Simulation summary

compound	space group	case	functional	electrons' deformation potential [eV]
NaGaTe3	Pnma, no. 62	temperature: 600, bands: hse06, carriers: electrons, doping: 19	strained cells' levels (r2SCAN, without spin-orbit coupling)	1.7